Simulation summary

When P on Si's site with added H near the interface of HfSiO4 on Si(001) (3.2 Å into the Si from interface 1, the upper (001) face of Si against HfSiO4) is calculated with r2SCAN (remark: one site in one model; one charge is only metastable; its depth differs with its charge; the same calculation in HSE06 missed its lab check), the transition level above valence band of Si (+2/+1) is 1.11 eV and the transition level above valence band of Si (+1/0) is -0.45 eV.

We ran r2SCAN on tin-doped InAs (F-43m) with a dopant concentration of 5.6×10²⁰ atoms/cm³ (3.12% of the arsenic replaced) (ordered neutral dopants, r2SCAN+rVV10 lattice parameters of the pristine host, spin-orbit coupling neglected) (remark: not checked against measurements) and found that its Fermi level below the valence band edge is 0.147 eV and its Fermi level below the conduction band edge is 0.181 eV.